formula & space group & theory & remark & ΔE (vs. P4/mbm phase) [meV per atom] \\
\hline
cubic CsGeI$_{3}$ & - & PBEsol & doubtful & 10.77 \\
Sr$_{2}$ZrSnO$_{6}$ & Fm$\bar{3}$m, #225 & LDA & doubtful: it includes the strain energy of another functional's geometry & 27.15 \\